{"formula": "gas-phase reaction SiF3I → SiF2I + F", "xc": "ωB97M(2)//PBE0-D3(BJ)", "bond dissociation energy at 298 K (as an enthalpy) [kJ mol⁻¹]": 651.5}
{"formula": "gas-phase reaction La(OSiMe3)3 → La(OSiMe3)2 + OSiMe3", "xc": "ωB97M(2)//PBE0-D3(BJ)", "remark": "not checked against measurements", "bond dissociation energy at 298 K (as an enthalpy) [kJ mol⁻¹]": 525.4}